Computed values

Q: What does PBE give for HfSnGeSi3N8 (space group Pm) (at 1.5 GPa)?
A: The lattice parameter along the a axis is 7.965 Å, the b lattice parameter is 3.108 Å, the unit-cell parameter c is 8.022 Å, the density is 5.274 g/cc, the mean nearest-neighbour distance is 1.805 Å and the minimum distance from N to its nearest neighbors is 1.692 Å.

Task: estimate the PBE result for spinel CdIn2O4 (space group Fd-3m).
Answer: lattice parameter along the a axis 9.318 Å, density 6.667 g/cc, mean nearest-neighbour distance 2.217 Å, minimum distance from In to its nearest neighbors 2.215 Å and d_max from In to its first coordination shell 2.215 Å
In the lab, it shows a = 9.167 Å (spinel) and a density of 6.92 g/cm³ (spinel, powder).

Task: estimate the PBE result for IrSnO4 (space group Cmmm) (+3% biaxial strain in the (100) plane).
Answer: lattice parameter along the a axis 6.571 Å, b lattice parameter 6.862 Å, unit-cell parameter c 3.328 Å, density 8.298 g/cc, mean nearest-neighbour distance 2.041 Å and minimum distance from Ir to its nearest neighbors 2.002 Å

Task: estimate the PBE+D3(BJ) result for W3NbS8 (space group P-6m2) (+1.5% isotropic strain within the (0001) plane).
Answer: lattice parameter along the a axis 3.236 Å, unit-cell parameter c 23.98 Å, density 6.880 g/cc, mean nearest-neighbour distance 2.431 Å, minimum distance from W to its nearest neighbors 2.424 Å and d_max from W to its first coordination shell 2.425 Å

Q: What does PBE give for Sc4InAlN6 (space group C2/m) (-2% uniaxial deformation along [001])?
A: The lattice parameter along the a axis is 16.30 Å, the b lattice parameter is 3.202 Å, the unit-cell parameter c is 5.410 Å, the density is 5.041 g/cc, the mean nearest-neighbour distance is 2.171 Å and the minimum distance from Sc to its nearest neighbors is 2.158 Å.

Q: What does PBEsol give for WMoP2As2 (space group Cm)?
A: The lattice parameter along the a axis is 11.43 Å, the b lattice parameter is 3.194 Å, the unit-cell parameter c is 5.129 Å, the density is 8.721 g/cc, the mean nearest-neighbour distance is 2.354 Å and the angle β between the conventional lattice vectors a and c is 90.58 °.

Q: What does PBEsol give for TaSiC2 (space group P63mc) (at 5 GPa)?
A: The lattice parameter along the a axis is 3.178 Å, the unit-cell parameter c is 10.88 Å, the density is 8.133 g/cc, the mean nearest-neighbour distance is 1.940 Å and the mean distance between the tantalum site and the 4 closest atoms is 2.059 Å.

Q: What does PBEsol give for LaYPt4Ga4 (space group P4mm)?
A: The lattice parameter along the a axis is 4.156 Å, the unit-cell parameter c is 10.69 Å, the density is 11.57 g/cc, the mean nearest-neighbour distance is 2.623 Å, the minimum distance from Ga to its nearest neighbors is 2.415 Å and the d_max from Ga to its first coordination shell is 2.555 Å.

Q: What does PBEsol give for NbMnSi (space group P-62m)?
A: The lattice parameter along the a axis is 6.363 Å, the unit-cell parameter c is 3.436 Å, the density is 7.274 g/cc and the mean nearest-neighbour distance is 2.436 Å.
Experimentally, it has a = 6.416, c = 3.553 Å (Fe2P type, 293 K).

Q: What does PBE give for InAl2Sb3 (space group Cm) (Cm chemical order, 50% hetero-pairs)?
A: The lattice parameter along the a axis is 23.34 Å, the b lattice parameter is 4.505 Å, the unit-cell parameter c is 7.778 Å, the density is 4.599 g/cc, the mean nearest-neighbour distance is 2.720 Å and the angle β between the conventional lattice vectors a and c is 109.4 °.

Q: What does PBE give for simple cubic Si (at 10 GPa)?
A: The lattice parameter along the a axis is 2.465 Å, the density is 3.113 g/cc and the mean nearest-neighbour distance is 2.465 Å.
Measurements on Si (diamond cubic, Fd-3m) at ambient pressure find a density of 2329 kg/m³, or 2.329 g/cm³ (298 K).

Q: What does r²SCAN give for MgCu2-type Be2Ti (at 9 GPa)?
A: The lattice parameter along the a axis is 6.298 Å, the density is 3.505 g/cc, the mean nearest-neighbour distance is 2.355 Å and the mean distance between the titanium site and the 16 closest atoms is 2.640 Å.
As measured, Be2Ti (Fd-3m) at ambient pressure has a density of 3.23 g/cm³. As measured, Be2Ti (MgCu2 type (C15), Fd-3m) at ambient pressure has a = 6.44 Å.

Task: estimate the PBE result for InBN2 (space group R3m) (at 2 GPa).
Answer: lattice parameter along the a axis 3.075 Å, unit-cell parameter c 15.59 Å, density 5.998 g/cc, mean nearest-neighbour distance 1.708 Å, minimum distance from In to its nearest neighbors 2.080 Å and d_max from In to its first coordination shell 2.131 Å

Q: What does PBEsol give for Ru2B3 (space group P63/mmc)?
A: The lattice parameter along the a axis is 2.892 Å, the unit-cell parameter c is 12.75 Å, the density is 8.439 g/cc, the mean nearest-neighbour distance is 2.044 Å, the minimum distance from B to its nearest neighbors is 1.845 Å and the d_max from B to its first coordination shell is 2.180 Å.
Experiment gives it a = 2.904, c = 12.812 Å (W2B5 type, arc-melted, X-ray powder diffraction) and a density of 8.32 g/cm³ (hexagonal, theoretical density).

Task: estimate the PBEsol result for Cd3SbAs (space group Cmme) (at 4.5 GPa).
Answer: lattice parameter along the a axis 7.497 Å, b lattice parameter 10.16 Å, unit-cell parameter c 6.449 Å, density 7.220 g/cc, mean nearest-neighbour distance 2.686 Å and minimum distance from Cd to its nearest neighbors 2.624 Å

Q: What does PBEsol give for Sc4CdPb (space group P-6m2) (+1% uniaxial strain along [1-100])?
A: The lattice parameter along the a axis is 5.041 Å, the unit-cell parameter c is 6.183 Å, the density is 6.144 g/cc, the mean nearest-neighbour distance is 2.953 Å, the minimum distance from Pb to its nearest neighbors is 2.894 Å and the d_max from Pb to its first coordination shell is 3.323 Å.